First-principles data

Formula & System & Theory & Remark & log10(R_Cu(111)/R_AlN) for uptake at 150 °C & log10(R_Cu(111)/R_AlN) for uptake at 250 °C & log10(R_Cu(111)/R_AlN) for uptake at 350 °C \\
\hline
pristine Cu(111) against AlN(0001) whose top-layer Al atoms carry NH2 (75%) or NH3 (25%) & initial uptake of tetrakis(ethylmethylamido)hafnium with no inhibitor, precursor at 10 Pa & transition-state theory on optB88-vdW//r2SCAN+rVV10 (no better than guessing on published processes) & r2SCAN+rVV10 missed its lab check on sticking probabilities; first steps on ideal surfaces, not a film's selectivity; this approach missed its lab check on selectivity; uptake on Cu(111) may be too high & 6.5 & 6.9 & 6.8 \\